DFT results

Sr4Se2BrCl3 [Cm] | G0W0+BSE | binding energy of the lowest zero-momentum exciton: 0.692 eV | BSE refractive index at 589 nm: 1.968
NaGaSiO$_{4}$ [I-4] | HSE06+BSE | binding energy of the lowest zero-momentum exciton: 1.175 eV | energy of the first bright exciton: 5.101 eV | BSE refractive index at 589 nm: 1.656
NaMgBN$_{2}$ [I-4m2], -2.25% uniaxial strain along [001], other dimensions held | HSE06+BSE | binding energy of the lowest zero-momentum exciton: 1.187 eV | energy of the first bright exciton: 3.435 eV | BSE refractive index at 589 nm: 1.890
LuInB$_{2}$O$_{6}$ [R-3] | HSE06+BSE (remark: doubtful) | binding energy of the lowest zero-momentum exciton: 0.698 eV | BSE refractive index at 589 nm: 1.923